Simulation summary

compound; system; method; remark; result
free-standing TiO2(110) thin film (rutile, P42/mnm, 6 cation layers); 2×1 cell, bare, doped with 2 Nd for Ti and 1 O vacancy per 38 Å² cell, dopants in the second cation layer; LDA on r²SCAN+rVV10 geometries; not checked against measurements; "solution energy (taking up hexagonal Nd2O3 and giving off rutile TiO2) 0.518 eV per Nd; change in E_vac(dopant side) − E_vac(far side) due to doping 0.22 eV"
a free-standing (001) film of 6 cation layers cut from monoclinic (P21/c) Hf0.5Zr0.5O2; Hf and Zr in alternate planes, 2×1 cell, bare, doped with 2 Nd for Hf and 1 O vacancy per 53 Å² cell, dopants in the middle layers; r²SCAN+rVV10; not checked against measurements; Nd dopant solution energy vs. hexagonal Nd2O3 taken in and monoclinic HfO2 expelled 0.403 eV per Nd